DFT results

Within r²SCAN, Ru₃ScLu₄ [P4/mmm, tetragonal] is found to have a formation energy of -0.38 eV per atom.